{"compound": "Ca₂CuRh₃O₈", "space_group": "Cm", "method": "PBEsol+U", "C46 [GPa]": -3.5}
{"compound": "Ti₃SnO₈", "space_group": "P2", "method": "DFT (r2SCAN)", "C46 [GPa]": -6.1}